DFT results

## an N vacancy near the interface of SiO2 on Si3N4 (model 2), 0.0 Å into the amorphous Si3N4 from interface 1
HISS results
remark: one site in one model; shallow levels aren't counted; the defect moves or rebonds away from this site; includes a wider rearrangement of the stack; its rebonding leaves an atom further out short of a bond
stable defect charge at EF − EV = 0, with EV that of a-Si₃N₄: 3 e
stable charge state with the Fermi level at the conduction band minimum of a-Si₃N₄: -1 e